Relaxed structures from a DFT study of a single Ag adatom at an A step (with a square microfacet) of Zr(0001)

They can include metastable forms and reference structures, such as a clean host or a free molecule. Learned potentials proposed many of the starting structures, and made any amorphous part.

A clean slab (Zr108, net moment 1.6 μB), relaxed in r2SCAN+rVV10 with the first 54 atoms held:
108
Lattice="9.7011 0 0 0 22.9855 0 0 0 26.4" pbc="T T F"
Zr 0 11.203 2
Zr 3.234 11.203 2
Zr 6.467 11.203 2
Zr 1.617 0.62 2.209
Zr 4.851 0.62 2.209
Zr 8.084 0.62 2.209
Zr 1.617 13.933 2.626
Zr 4.851 13.933 2.626
Zr 8.084 13.933 2.626
Zr 0 3.35 2.835
Zr 3.234 3.35 2.835
Zr 6.467 3.35 2.835
Zr 0 16.662 3.252
Zr 3.234 16.662 3.252
Zr 6.467 16.662 3.252
Zr 1.617 6.08 3.461
Zr 4.851 6.08 3.461
Zr 8.084 6.08 3.461
Zr 1.617 19.392 3.878
Zr 4.851 19.392 3.878
Zr 8.084 19.392 3.878
Zr 0 8.809 4.087
Zr 3.234 8.809 4.087
Zr 6.467 8.809 4.087
Zr 0 22.122 4.504
Zr 3.234 22.122 4.504
Zr 6.467 22.122 4.504
Zr 1.617 11.539 4.713
Zr 4.851 11.539 4.713
Zr 8.084 11.539 4.713
Zr 1.617 1.866 5.13
Zr 4.851 1.866 5.13
Zr 8.084 1.866 5.13
Zr 0 14.268 5.339
Zr 3.234 14.268 5.339
Zr 6.467 14.268 5.339
Zr 0 4.595 5.756
Zr 3.234 4.595 5.756
Zr 6.467 4.595 5.756
Zr 1.617 16.998 5.965
Zr 4.851 16.998 5.965
Zr 8.084 16.998 5.965
Zr 1.617 7.325 6.383
Zr 4.851 7.325 6.383
Zr 8.084 7.325 6.383
Zr 0 19.727 6.591
Zr 3.234 19.727 6.591
Zr 6.467 19.727 6.591
Zr 0 10.055 7.009
Zr 3.234 10.055 7.009
Zr 6.467 10.055 7.009
Zr 1.617 22.457 7.217
Zr 4.851 22.457 7.217
Zr 8.084 22.457 7.217
Zr 1.617 12.771 7.596
Zr 4.851 12.771 7.596
Zr 8.084 12.771 7.596
Zr 0 2.247 7.836
Zr 3.234 2.247 7.836
Zr 6.467 2.247 7.836
Zr 0 15.474 8.367
Zr 3.234 15.474 8.367
Zr 6.467 15.474 8.367
Zr 1.617 4.9 8.586
Zr 4.851 4.9 8.586
Zr 8.084 4.9 8.586
Zr 1.617 18.171 8.997
Zr 4.851 18.171 8.997
Zr 8.084 18.171 8.997
Zr 0 7.638 9.223
Zr 3.234 7.638 9.223
Zr 6.467 7.638 9.223
Zr 0 20.932 9.619
Zr 3.234 20.932 9.619
Zr 6.467 20.932 9.619
Zr 1.617 10.343 9.72
Zr 4.851 10.343 9.72
Zr 8.084 10.343 9.72
Zr 1.617 0.751 10.115
Zr 4.851 0.751 10.115
Zr 8.084 0.751 10.115
Zr 0 13.062 10.28
Zr 3.234 13.062 10.28
Zr 6.467 13.062 10.28
Zr 0 3.431 10.775
Zr 3.234 3.431 10.775
Zr 6.467 3.431 10.775
Zr 1.617 15.752 11.026
Zr 4.851 15.752 11.026
Zr 8.084 15.752 11.026
Zr 1.617 6.223 11.399
Zr 4.851 6.223 11.399
Zr 8.084 6.223 11.399
Zr 0 18.549 11.558
Zr 3.234 18.549 11.558
Zr 6.467 18.549 11.558
Zr 0 9.116 11.987
Zr 3.234 9.116 11.987
Zr 6.467 9.116 11.987
Zr 1.617 21.374 12.202
Zr 4.851 21.374 12.202
Zr 8.084 21.374 12.202
Zr 1.617 11.797 12.475
Zr 4.851 11.797 12.475
Zr 8.084 11.797 12.475
Zr 0 0.94 12.665
Zr 3.234 0.94 12.665
Zr 6.467 0.94 12.665

A clean slab (Zr108), relaxed in PBEsol with the first 54 atoms held:
108
Lattice="9.5547 0 0 0 22.6386 0 0 0 26.0016" pbc="T T F"
Zr 0 11.034 1.97
Zr 3.185 11.034 1.97
Zr 6.37 11.034 1.97
Zr 1.592 0.611 2.175
Zr 4.777 0.611 2.175
Zr 7.962 0.611 2.175
Zr 1.592 13.723 2.587
Zr 4.777 13.723 2.587
Zr 7.962 13.723 2.587
Zr 0 3.299 2.792
Zr 3.185 3.299 2.792
Zr 6.37 3.299 2.792
Zr 0 16.411 3.203
Zr 3.185 16.411 3.203
Zr 6.37 16.411 3.203
Zr 1.592 5.988 3.409
Zr 4.777 5.988 3.409
Zr 7.962 5.988 3.409
Zr 1.592 19.099 3.82
Zr 4.777 19.099 3.82
Zr 7.962 19.099 3.82
Zr 0 8.676 4.025
Zr 3.185 8.676 4.025
Zr 6.37 8.676 4.025
Zr 0 21.788 4.436
Zr 3.185 21.788 4.436
Zr 6.37 21.788 4.436
Zr 1.592 11.365 4.642
Zr 4.777 11.365 4.642
Zr 7.962 11.365 4.642
Zr 1.592 1.837 5.053
Zr 4.777 1.837 5.053
Zr 7.962 1.837 5.053
Zr 0 14.053 5.258
Zr 3.185 14.053 5.258
Zr 6.37 14.053 5.258
Zr 0 4.526 5.67
Zr 3.185 4.526 5.67
Zr 6.37 4.526 5.67
Zr 1.592 16.741 5.875
Zr 4.777 16.741 5.875
Zr 7.962 16.741 5.875
Zr 1.592 7.214 6.286
Zr 4.777 7.214 6.286
Zr 7.962 7.214 6.286
Zr 0 19.43 6.492
Zr 3.185 19.43 6.492
Zr 6.37 19.43 6.492
Zr 0 9.903 6.903
Zr 3.185 9.903 6.903
Zr 6.37 9.903 6.903
Zr 1.592 22.118 7.108
Zr 4.777 22.118 7.108
Zr 7.962 22.118 7.108
Zr 1.592 12.577 7.506
Zr 4.777 12.577 7.506
Zr 7.962 12.577 7.506
Zr 0 2.202 7.735
Zr 3.185 2.202 7.735
Zr 6.37 2.202 7.735
Zr 0 15.243 8.276
Zr 3.185 15.243 8.276
Zr 6.37 15.243 8.276
Zr 1.592 4.794 8.466
Zr 4.777 4.794 8.466
Zr 7.962 4.794 8.466
Zr 1.592 17.897 8.845
Zr 4.777 17.897 8.845
Zr 7.962 17.897 8.845
Zr 0 7.474 9.065
Zr 3.185 7.474 9.065
Zr 6.37 7.474 9.065
Zr 0 20.581 9.476
Zr 3.185 20.581 9.476
Zr 6.37 20.581 9.476
Zr 1.592 10.132 9.595
Zr 4.777 10.132 9.595
Zr 7.962 10.132 9.595
Zr 1.592 0.722 10.006
Zr 4.777 0.722 10.006
Zr 7.962 0.722 10.006
Zr 0 12.833 10.187
Zr 3.185 12.833 10.187
Zr 6.37 12.833 10.187
Zr 0 3.368 10.676
Zr 3.185 3.368 10.676
Zr 6.37 3.368 10.676
Zr 1.592 15.504 10.911
Zr 4.777 15.504 10.911
Zr 7.962 15.504 10.911
Zr 1.592 6.126 11.253
Zr 4.777 6.126 11.253
Zr 7.962 6.126 11.253
Zr 0 18.197 11.393
Zr 3.185 18.197 11.393
Zr 6.37 18.197 11.393
Zr 0 8.94 11.837
Zr 3.185 8.94 11.837
Zr 6.37 8.94 11.837
Zr 1.592 20.992 12.027
Zr 4.777 20.992 12.027
Zr 7.962 20.992 12.027
Zr 1.592 11.569 12.328
Zr 4.777 11.569 12.328
Zr 7.962 11.569 12.328
Zr 0 0.888 12.521
Zr 3.185 0.888 12.521
Zr 6.37 0.888 12.521

A clean slab (Zr108, net moment 4.8 μB), relaxed in RPBE with the first 54 atoms held:
108
Lattice="9.7797 0 0 0 23.1717 0 0 0 26.6138" pbc="T T F"
Zr 0 11.294 2.016
Zr 3.26 11.294 2.016
Zr 6.52 11.294 2.016
Zr 1.63 0.625 2.227
Zr 4.89 0.625 2.227
Zr 8.15 0.625 2.227
Zr 1.63 14.046 2.647
Zr 4.89 14.046 2.647
Zr 8.15 14.046 2.647
Zr 0 3.377 2.858
Zr 3.26 3.377 2.858
Zr 6.52 3.377 2.858
Zr 0 16.797 3.279
Zr 3.26 16.797 3.279
Zr 6.52 16.797 3.279
Zr 1.63 6.129 3.489
Zr 4.89 6.129 3.489
Zr 8.15 6.129 3.489
Zr 1.63 19.549 3.91
Zr 4.89 19.549 3.91
Zr 8.15 19.549 3.91
Zr 0 8.88 4.12
Zr 3.26 8.88 4.12
Zr 6.52 8.88 4.12
Zr 0 22.301 4.541
Zr 3.26 22.301 4.541
Zr 6.52 22.301 4.541
Zr 1.63 11.632 4.751
Zr 4.89 11.632 4.751
Zr 8.15 11.632 4.751
Zr 1.63 1.881 5.172
Zr 4.89 1.881 5.172
Zr 8.15 1.881 5.172
Zr 0 14.384 5.382
Zr 3.26 14.384 5.382
Zr 6.52 14.384 5.382
Zr 0 4.633 5.803
Zr 3.26 4.633 5.803
Zr 6.52 4.633 5.803
Zr 1.63 17.136 6.013
Zr 4.89 17.136 6.013
Zr 8.15 17.136 6.013
Zr 1.63 7.384 6.434
Zr 4.89 7.384 6.434
Zr 8.15 7.384 6.434
Zr 0 19.887 6.645
Zr 3.26 19.887 6.645
Zr 6.52 19.887 6.645
Zr 0 10.136 7.065
Zr 3.26 10.136 7.065
Zr 6.52 10.136 7.065
Zr 1.63 22.639 7.276
Zr 4.89 22.639 7.276
Zr 8.15 22.639 7.276
Zr 1.63 12.873 7.675
Zr 4.89 12.873 7.675
Zr 8.15 12.873 7.675
Zr 0 2.256 7.91
Zr 3.26 2.256 7.91
Zr 6.52 2.256 7.91
Zr 0 15.592 8.457
Zr 3.26 15.592 8.457
Zr 6.52 15.592 8.457
Zr 1.63 4.925 8.654
Zr 4.89 4.925 8.654
Zr 8.15 4.925 8.654
Zr 1.63 18.323 9.053
Zr 4.89 18.323 9.053
Zr 8.15 18.323 9.053
Zr 0 7.683 9.298
Zr 3.26 7.683 9.298
Zr 6.52 7.683 9.298
Zr 0 21.068 9.695
Zr 3.26 21.068 9.695
Zr 6.52 21.068 9.695
Zr 1.63 10.408 9.815
Zr 4.89 10.408 9.815
Zr 8.15 10.408 9.815
Zr 1.63 0.738 10.237
Zr 4.89 0.738 10.237
Zr 8.15 0.738 10.237
Zr 0 13.156 10.412
Zr 3.26 13.156 10.412
Zr 6.52 13.156 10.412
Zr 0 3.445 10.874
Zr 3.26 3.445 10.874
Zr 6.52 3.445 10.874
Zr 1.63 15.909 11.122
Zr 4.89 15.909 11.122
Zr 8.15 15.909 11.122
Zr 1.63 6.246 11.484
Zr 4.89 6.246 11.484
Zr 8.15 6.246 11.484
Zr 0 18.659 11.638
Zr 3.26 18.659 11.638
Zr 6.52 18.659 11.638
Zr 0 9.167 12.086
Zr 3.26 9.167 12.086
Zr 6.52 9.167 12.086
Zr 1.63 21.532 12.289
Zr 4.89 21.532 12.289
Zr 8.15 21.532 12.289
Zr 1.63 11.826 12.599
Zr 4.89 11.826 12.599
Zr 8.15 11.826 12.599
Zr 0 0.937 12.795
Zr 3.26 0.937 12.795
Zr 6.52 0.937 12.795

A clean slab (Zr108, net moment 8.4 μB), relaxed in RPBE with the first 54 atoms held:
108
Lattice="9.7797 0 0 0 23.1717 0 0 0 26.6138" pbc="T T F"
Zr 0 11.294 2.016
Zr 3.26 11.294 2.016
Zr 6.52 11.294 2.016
Zr 1.63 0.625 2.227
Zr 4.89 0.625 2.227
Zr 8.15 0.625 2.227
Zr 1.63 14.046 2.647
Zr 4.89 14.046 2.647
Zr 8.15 14.046 2.647
Zr 0 3.377 2.858
Zr 3.26 3.377 2.858
Zr 6.52 3.377 2.858
Zr 0 16.797 3.279
Zr 3.26 16.797 3.279
Zr 6.52 16.797 3.279
Zr 1.63 6.129 3.489
Zr 4.89 6.129 3.489
Zr 8.15 6.129 3.489
Zr 1.63 19.549 3.91
Zr 4.89 19.549 3.91
Zr 8.15 19.549 3.91
Zr 0 8.88 4.12
Zr 3.26 8.88 4.12
Zr 6.52 8.88 4.12
Zr 0 22.301 4.541
Zr 3.26 22.301 4.541
Zr 6.52 22.301 4.541
Zr 1.63 11.632 4.751
Zr 4.89 11.632 4.751
Zr 8.15 11.632 4.751
Zr 1.63 1.881 5.172
Zr 4.89 1.881 5.172
Zr 8.15 1.881 5.172
Zr 0 14.384 5.382
Zr 3.26 14.384 5.382
Zr 6.52 14.384 5.382
Zr 0 4.633 5.803
Zr 3.26 4.633 5.803
Zr 6.52 4.633 5.803
Zr 1.63 17.136 6.013
Zr 4.89 17.136 6.013
Zr 8.15 17.136 6.013
Zr 1.63 7.384 6.434
Zr 4.89 7.384 6.434
Zr 8.15 7.384 6.434
Zr 0 19.887 6.645
Zr 3.26 19.887 6.645
Zr 6.52 19.887 6.645
Zr 0 10.136 7.065
Zr 3.26 10.136 7.065
Zr 6.52 10.136 7.065
Zr 1.63 22.639 7.276
Zr 4.89 22.639 7.276
Zr 8.15 22.639 7.276
Zr 1.63 12.873 7.675
Zr 4.89 12.873 7.675
Zr 8.15 12.873 7.675
Zr 0 2.256 7.91
Zr 3.26 2.256 7.91
Zr 6.52 2.256 7.91
Zr 0 15.592 8.457
Zr 3.26 15.592 8.457
Zr 6.52 15.592 8.457
Zr 1.63 4.925 8.654
Zr 4.89 4.925 8.654
Zr 8.15 4.925 8.654
Zr 1.63 18.323 9.053
Zr 4.89 18.323 9.053
Zr 8.15 18.323 9.053
Zr 0 7.683 9.298
Zr 3.26 7.683 9.298
Zr 6.52 7.683 9.298
Zr 0 21.068 9.695
Zr 3.26 21.068 9.695
Zr 6.52 21.068 9.695
Zr 1.63 10.408 9.815
Zr 4.89 10.408 9.815
Zr 8.15 10.408 9.815
Zr 1.63 0.738 10.237
Zr 4.89 0.738 10.237
Zr 8.15 0.738 10.237
Zr 0 13.156 10.412
Zr 3.26 13.156 10.412
Zr 6.52 13.156 10.412
Zr 0 3.445 10.874
Zr 3.26 3.445 10.874
Zr 6.52 3.445 10.874
Zr 1.63 15.909 11.122
Zr 4.89 15.909 11.122
Zr 8.15 15.909 11.122
Zr 1.63 6.246 11.484
Zr 4.89 6.246 11.484
Zr 8.15 6.246 11.484
Zr 0 18.659 11.638
Zr 3.26 18.659 11.638
Zr 6.52 18.659 11.638
Zr 0 9.167 12.086
Zr 3.26 9.167 12.086
Zr 6.52 9.167 12.086
Zr 1.63 21.532 12.289
Zr 4.89 21.532 12.289
Zr 8.15 21.532 12.289
Zr 1.63 11.826 12.599
Zr 4.89 11.826 12.599
Zr 8.15 11.826 12.599
Zr 0 0.937 12.795
Zr 3.26 0.937 12.795
Zr 6.52 0.937 12.795
